DFT results

DFT-r2SCAN gives the IDB* configuration of the (10-10) inversion domain boundary in InP [P6₃mc] (repeated every 29 Å) (remark: not checked against measurements) a calculated band gap of the perfect crystal of 1.100 eV.
TASK on r²SCAN geometries gives the antiphase boundary on (110) in GaAs [F-43m] (after sliding sideways from the ideal structure, under 3% tensile strain along the plane's normal, counting the work against that constant stress, repeated every 31 Å) (remark: not checked against measurements) a calculated band gap of the perfect crystal of 1.312 eV.
HSE06 on r²SCAN geometries gives the single-layer Shockley stacking fault, (4,2) in Zhdanov's notation, in the (0001) plane of SiC [P6₃mc] (6H polytype, Zhdanov numbers counted towards the Si face, under 2% tensile biaxial strain in the plane, repeated every 45 Å) (remark: not checked against measurements) a calculated band gap of the perfect crystal of 2.824 eV.
HSE06 on r²SCAN geometries gives the (111) coherent twin boundary in BeTe [F-43m] (a rotation twin, repeated every 36 Å) (remark: not checked against measurements) a calculated band gap of the perfect crystal of 2.690 eV.
HSE06 on r²SCAN geometries gives the IDB* configuration of the (10-10) inversion domain boundary in ZnO [P6₃mc] (under 2% tensile biaxial strain in the plane, repeated every 30 Å) (remark: not checked against measurements) a calculated band gap of the perfect crystal of 2.425 eV.
HSE06 on r²SCAN geometries predicts that the (111) intrinsic stacking fault in BN [F-43m] (under 2% compressive biaxial strain in the plane, repeated every 48 Å) (remark: not checked against measurements) has a calculated band gap of the perfect crystal of 5.782 eV.
DFT-r2SCAN gives the antiphase boundary with (110) as its boundary plane in AlN [F-43m] (after sliding sideways from the ideal structure, repeated every 30 Å) (remark: not checked against measurements) a calculated band gap of the perfect crystal of 3.943 eV.
DFT-r2SCAN predicts that the intrinsic stacking fault on (111) in AlSb [F-43m] (repeated every 50 Å) (remark: not checked against measurements) has a calculated band gap of the perfect crystal of 1.503 eV.